transition-state theory on optB88-vdW//r2SCAN+rVV10 run on aminated m-HfO2(001) slab carrying bridge-bonded NH2 (3.8 nm⁻²) and bridge-bonded OH (3.8 nm⁻²), reaction [C6H5N]H* + HfCl4 → [C6H5N]HfCl3* + HCl at a full inhibitor layer of aniline (bound by aniline + NH2* → C6H6N* + NH3; 3.8 per nm²), less one molecule per cell,, 1.06 nm² periodic slab, gas held at 10 Pa (remark: not checked against measurements; from a constrained structure, not a true saddle; the slab has a lower form; the true top may be higher; with estimated vibrations) finished: log₁₀ of the net reaction rate per surface site (s⁻¹) at 150 °C, side reactions ignored = -2.1, log₁₀ of the net reaction rate per surface site (s⁻¹) at 250 °C, side reactions ignored = 0.8, log₁₀ of the net reaction rate per surface site (s⁻¹) at 350 °C, side reactions ignored = 2.6